HfZrCN in P4/mmm; r2SCAN meta-GGA; bulk modulus: 261 GPa
Na2TiO3 in C2/c, +1% [001] uniaxial strain; DFT (PBEsol); electron effective mass: 2.65 electron masses
GeSnS2Se2, sheet; HSEsol; electron affinity: 5.4 eV
ordered InSe0.5S0.5 in P-6m2; vdW-DF-C09 (remark: without LO-TO splitting); highest zone-center phonon: 281 cm⁻¹